DFT results

formula	space group	theory	calculated smallest direct gap [eV]	experimental value
TlCl	Cmcm, #63	GLLB-SC	4.016	TlCl (Pm-3m): smallest direct gap 3.42 eV